{"formula": "gas-phase reaction ZnH(NMe2) → Zn(NMe2) + H", "xc": "CCSD(T)//PBE0-D3(BJ)", "bond dissociation energy at 298 K (as an enthalpy) [kJ/mol]": 349.6}
{"formula": "the gas-phase reaction Pt(PF3)2 → Pt(PF3) + PF3", "xc": "PBE0-D3(BJ)", "remark": "not checked against measurements", "bond dissociation energy at 298 K (as an enthalpy) [kJ/mol]": 185.2, "reaction entropy at 298 K and 1 bar [J/(mol K)]": 146}
{"formula": "the gas-phase reaction ZnHBr → ZnBr + H", "xc": "CCSD(T)//PBE0-D3(BJ)", "bond dissociation energy at 298 K (as an enthalpy) [kJ/mol]": 337.8}
{"formula": "gas-phase reaction WCl2(OH)4 → WCl(OH)4 + Cl", "xc": "r2SCAN-D4//PBE0-D3(BJ)", "bond dissociation energy at 298 K (as an enthalpy) [kJ/mol]": 290.5}